Calculated properties

1. rhombohedral ZnCs₄Sb₂ (R3̄m, No. 166): DFT-PBEsol lowest zone-center optical phonon frequency (negative if imaginary) 21.52 1/cm
2. monoclinic TaAsO (P2₁/c, No. 14): DFT-PBEsol lowest zone-center optical phonon frequency (negative if imaginary) 76.31 1/cm
3. tetragonal AgLaMg₄ (P4/mmm, No. 123): AM05 lowest zone-center optical phonon frequency (negative if imaginary) 64.04 1/cm
4. orthorhombic SiO₂ (Ibam, No. 72), -2.4% biaxial strain in the (010) plane: DFT-r2SCAN lowest zone-center optical phonon frequency (negative if imaginary) -72.21 1/cm, direction-averaged optical dielectric constant 2.391, n_avg (long-wavelength limit, mean over directions) 1.546; vs measured: unstrained SiO2 (amorphous): electronic permittivity 2.13 (293 K, square of refractive index); unstrained SiO2 (amorphous, fused silica glass): refractive index 1.458 (at 589 nm)
5. monoclinic PbSnGe₃Si₃ (Pm, No. 6), -1.6% biaxial strain in the (001) plane: DFT-PBEsol lowest zone-center optical phonon frequency (negative if imaginary) 31.97 1/cm
6. tetragonal MoKCs₂BrF₅ (I4mm, No. 107), -3% biaxial strain in the (001) plane: CHGNet 0.3.0+D3(BJ) (machine-learned potential) lowest zone-center optical phonon frequency (negative if imaginary) 49.04 1/cm
7. Au2AgZn (Fm-3m), at 16 GPa: WC lowest zone-center optical phonon frequency (negative if imaginary) 124.3 1/cm
8. orthorhombic ZnHOF (Pmn2₁, No. 31): DFT-PBEsol lowest zone-center optical phonon frequency (negative if imaginary) 96.57 1/cm, direction-averaged optical dielectric constant 3.089, n_avg (long-wavelength limit, mean over directions) 1.758